Simulation summary

When Cs2SnI3Cl3 (space group Fmm2, no. 42) is calculated with B3LYP (remark: doubtful: it includes the strain energy of another functional's geometry), the ΔH_mix relative to Cs2SnI6 (Fm-3m) and Cs2SnCl6 (Fm-3m) is 18.52 meV/atom.